Simulation summary

## Cd3HgAs2I2 (P21)
the learned potential PET-MAD, at its own relaxed structure and not DFT's results
volume in a learned potential, at its own relaxed structure: 34.73 Å³ per atom
formation energy in a learned potential, at its own relaxed structures: -0.379 eV per atom
energy above rivals in a learned potential, at its own relaxed structures: -5 meV per atom

## Sc3ON (P3m1)
the learned potential PET-MAD, at its own relaxed structure and not DFT's results
volume in a learned potential, at its own relaxed structure: 13.78 Å³ per atom
formation energy in a learned potential, at its own relaxed structures: -2.118 eV per atom
energy above rivals in a learned potential, at its own relaxed structures: 115 meV per atom

## HfGaTe (P4/nmm)
the learned potential PET-MAD, at its own relaxed structure and not DFT's results
volume in a learned potential, at its own relaxed structure: 21.27 Å³ per atom
formation energy in a learned potential, at its own relaxed structures: -0.673 eV per atom
energy above rivals in a learned potential, at its own relaxed structures: 79 meV per atom

## NaSr4LaN2 (R-3m)
the learned potential PET-MAD, at its own relaxed structure and not DFT's results
volume in a learned potential, at its own relaxed structure: 32.62 Å³ per atom
formation energy in a learned potential, at its own relaxed structures: -0.581 eV per atom
energy above rivals in a learned potential, at its own relaxed structures: 81 meV per atom

## CsYSnSe4 (Pm)
the learned potential PET-MAD, at its own relaxed structure and not DFT's results
volume in a learned potential, at its own relaxed structure: 35.23 Å³ per atom
formation energy in a learned potential, at its own relaxed structures: -1.333 eV per atom
energy above rivals in a learned potential, at its own relaxed structures: 37 meV per atom

## InBeN (P4/nmm)
the learned potential PET-MAD, at its own relaxed structure and not DFT's results
volume in a learned potential, at its own relaxed structure: 14.38 Å³ per atom
formation energy in a learned potential, at its own relaxed structures: -0.506 eV per atom
energy above rivals in a learned potential, at its own relaxed structures: 191 meV per atom

## GdReMnH7 (R3m)
the learned potential PET-OMATPES, at its own relaxed structure and not DFT's results
volume in a learned potential, at its own relaxed structure: 9.30 Å³ per atom
formation energy in a learned potential, at its own relaxed structures: -0.282 eV per atom
energy above rivals in a learned potential, at its own relaxed structures: 27 meV per atom

## KPt2Al2 (I4/mmm)
the learned potential PET-MAD, at its own relaxed structure and not DFT's results
volume in a learned potential, at its own relaxed structure: 20.11 Å³ per atom
formation energy in a learned potential, at its own relaxed structures: -0.691 eV per atom
energy above rivals in a learned potential, at its own relaxed structures: 193 meV per atom

## AuIrTh (I4/mmm)
the learned potential PET-MAD, at its own relaxed structure and not DFT's results
volume in a learned potential, at its own relaxed structure: 21.26 Å³ per atom
formation energy in a learned potential, at its own relaxed structures: -0.820 eV per atom
energy above rivals in a learned potential, at its own relaxed structures: 45 meV per atom

## Be3B (Pm-3n)
the learned potential PET-MAD, at its own relaxed structure and not DFT's results
volume in a learned potential, at its own relaxed structure: 6.89 Å³ per atom
formation energy in a learned potential, at its own relaxed structures: 0.149 eV per atom
energy above rivals in a learned potential, at its own relaxed structures: 179 meV per atom

## LaAu2Hg3 (P6/mmm)
the learned potential PET-MAD, at its own relaxed structure and not DFT's results
volume in a learned potential, at its own relaxed structure: 23.21 Å³ per atom
formation energy in a learned potential, at its own relaxed structures: -0.278 eV per atom
energy above rivals in a learned potential, at its own relaxed structures: 178 meV per atom

## Ca3MgNiN3 (Amm2)
the learned potential PET-OMATPES, at its own relaxed structure and not DFT's results
volume in a learned potential, at its own relaxed structure: 17.04 Å³ per atom
formation energy in a learned potential, at its own relaxed structures: -0.764 eV per atom
energy above rivals in a learned potential, at its own relaxed structures: 108 meV per atom

## Zn2Ir4ReLi (P4/mmm)
the learned potential PET-MAD, at its own relaxed structure and not DFT's results
volume in a learned potential, at its own relaxed structure: 13.32 Å³ per atom
formation energy in a learned potential, at its own relaxed structures: -0.123 eV per atom
energy above rivals in a learned potential, at its own relaxed structures: 134 meV per atom

## LiBS4 (I-4c2)
the learned potential PET-MAD, at its own relaxed structure and not DFT's results
volume in a learned potential, at its own relaxed structure: 19.05 Å³ per atom
formation energy in a learned potential, at its own relaxed structures: -0.478 eV per atom
energy above rivals in a learned potential, at its own relaxed structures: 147 meV per atom

## PtSrLi8 (Fm-3m)
the learned potential PET-MAD, at its own relaxed structure and not DFT's results
volume in a learned potential, at its own relaxed structure: 23.75 Å³ per atom
formation energy in a learned potential, at its own relaxed structures: -0.135 eV per atom
energy above rivals in a learned potential, at its own relaxed structures: 73 meV per atom

## PbAg2Ba2 (Immm)
the learned potential PET-MAD, at its own relaxed structure and not DFT's results
volume in a learned potential, at its own relaxed structure: 32.29 Å³ per atom
formation energy in a learned potential, at its own relaxed structures: -0.480 eV per atom
energy above rivals in a learned potential, at its own relaxed structures: 19 meV per atom